First-principles data

Crystal, Space group, System, Method, Remark, Energy of formation [eV per atom], lab value
alpha-lead monoxide, "P4/nmm, no. 129", -, RPA@r2SCAN, -, -1.22, "formation enthalpy -217.3 kJ/mol (litharge, 298 K)"
Fe2Si8As3P5, "P1, no. 1", "ordering with P1 symmetry, 58% of pairs unlike", hybrid DFT (HSE06), -, -0.15, -
Cu2TlBSe4, "Ama2, no. 40", -, DFT (PBEsol), -, -0.10, -
Li2CaAsP, "I4mm, no. 107", -, hybrid DFT (HSE06), doubtful: it includes the strain energy of another functional's geometry, -0.89, -